ordered WS₁.₅Se₀.₅ in Cm, #8, (100) biaxial strain, ε = +2.4% / r2SCAN+D3(BJ) / harmonic average of the effective mass of holes over crystal directions 0.606 mₑ / ΔE vs. the undeformed cell 18.29 meV atom⁻¹ / mean in-plane stress σ∥ (positive = tensile) 6.420 GPa